DFT results

According to HSE06 on r2SCAN+rVV10 geometries, (Ga, Y) co-doped layered hexagonal AlN with 8.33% Ga and 8.33% Y on the cation sites, layers held flat (stress-free, one quasi-random Al40Ga4Y4N48 cell) (remark: not checked against measurements) has an energy relative to the wurtzite-type (B4) structure of 242.8 meV per formula unit.